Task: estimate the HISS result for low-density amorphous InGaZnO4 (mass density 5.53 g/cm³) containing an F_i defect (remark: a learned potential made the glass; not checked against measurements; a lower hop is often missed; one hop doesn't show how mobile it is).
Answer: standard deviation across sites of the lowest single-hop activation energy of F, charge -1 0.53 eV

Task: estimate the DD-PBE0 result for O interstitial in an amorphous In-Zn mixed oxide (In:Zn = 1:1 by moles of metal) (remark: a learned potential made the glass; not checked against measurements; it may sooner change its charge at most sites; a lower hop is often missed).
Answer: standard deviation over sites of the lowest single-hop barrier (charge 0, the O-O bond passes to another pair of O) 0.13 eV